r²SCAN run on GaRuMnV (P4mm, tetragonal) finished: L* = 79, CIELAB a* = 1, b* = 2, CIELAB chroma C* = 3